* non-crystalline SiO2 with 4.1 surface OH groups per square nanometer, reaction O-H* + HfCp2Cl2 → O-Hf(C5H5)2Cl* + HCl (HfCp2Cl2 = dichlorobis(cyclopentadienyl)hafnium) at a full inhibitor layer of acetic acid (bound by AcOH + OH* → C2H3O2* + H2O; 3.4 per nm²), lateral cell area 1.45 nm², under 10 Pa of gas: transition-state theory on rev-vdW-DF2//r2SCAN+rVV10 (remark: not checked against measurements; a spectator ligand has slipped on or left its metal; an unconfirmed saddle; one patch of a glass that a learned potential made; the slab has a lower form; with estimated vibrations) log10[k(250 °C)/s⁻¹] for the adsorbed precursor state reacting -15.2